First-principles data

amorphous SiO2 with 4.1 OH per nm², C atom (in C8H20HfO4; bonded to 3 H and C; C-C 1.52 Å; one of 3 alike) of reacted Hf(OEt)4 (split into C6H15HfO3 (on O) and C2H5O (on Si)), coverage 0.34 per nm² | HSE06 ΔSCF on r2SCAN+rVV10 geometries (remark: not checked against measurements; one small patch, and a learned potential made the glass; the surface is metastable, as it has a lower form; other products may be lower) | core-level C 1s binding-energy shift (relative to C bonded to 3 H and C in gaseous Hf(OEt)4) -0.68 eV